Calculations on the decomposition of adsorbed SiIN(C(CH3)(NCH3))(CH3) to adsorbed N,N'-dimethylacetamidinate and adsorbed SiI over the Co/Si-terminated (110) surface of CoSi2 (Me-amd: N,N'-dimethylacetamidinate) with RPBE//rev-vdW-DF2 yield an E_a from the adsorbed reactant of 0.16 eV.

With HSE06 at r2SCAN's lattice, we obtain for a complex of a substitutional nitrogen impurity at the oxygen site and a substitutional strontium impurity at the lanthanum site in hexagonal La2O3 (space group P-3m1) (charge +3, at a 4-fold site of O, C1 but nearly Cs symmetry, local vibrational mode: the 3rd highest of 3, mostly of atoms other than the defect's N) (remark: its lab check passed, but had no case like this) a harmonic wavenumber of 676 cm⁻¹.

With DFT-HSE06, we obtain for a complex of a substitutional calcium impurity at the hafnium site and an interstitial copper atom in m-HfO2 (charge 0, spin 1/2, about C1 symmetry, nucleus: O with 1 Cu at 1.94 Å and 3 Hf at 2.15 to 2.21 Å, 1.94 Å from the atom with the most spin) a ¹⁷O Fermi contact term of -41.7 MHz, an electron–nuclear dipolar coupling constant T for ¹⁷O (A∥ = A_iso + 2T) of -15.4 MHz, a ¹⁷O NQCC of -3.07 MHz, an EFG asymmetry (V_xx − V_yy)/V_zz of 0.88, a ∫(ρ↑ − ρ↓) dV over the atom's Voronoi cell of 0.084 electrons and a s-orbital spin population in the atom's PAW sphere of 0.005 electrons.

With rev-vdW-DF2, we obtain for a bilayer of PtSSe (Se-Pt-S from the bottom) on PtSe2 sliding from AbC AcB to AbC BaC stacking (sites lettered from the bottom, anions in capitals, strained to a common lattice) (remark: not checked against measurements; sensitive to the choice of valence shells) a layer–layer binding energy per unit area, AbC BaC stacked of 21.31 meV/Å², a barrier height for sliding out of AbC BaC stacking of 28.76 meV per unit cell, a sliding energy barrier per unit area, starting from AbC BaC stacking of 2.467 meV/Å², a barrier height for sliding out of AbC AcB stacking of 26.50 meV per unit cell and a maximum lateral shear stress between the layers, starting from AbC BaC stacking of 589 MPa.